Crystal & System & Method & Remark & Log10 of the desorption rate constant in s⁻¹ (200 °C) & Log10 of the desorption rate constant in s⁻¹ (300 °C) & Log10 of the desorption rate constant in s⁻¹ (400 °C) \\
\hline
Al(acac)(CH₃)₂ adsorbate on the (321) facet of molybdenum & acac: acetylacetonate & detailed balance with unit sticking on RPBE//rev-vdW-DF2 & the same calculation in rev-vdW-DF2 missed its lab check on binding energies; some starts fell apart, so it may be short-lived & 4.8 & 7.5 & 9.3 \\